Computed values

GaPd2Ba (11-20) in #166, t_film = 4.4 Å; GGA-PBEsol; work function 3.7 eV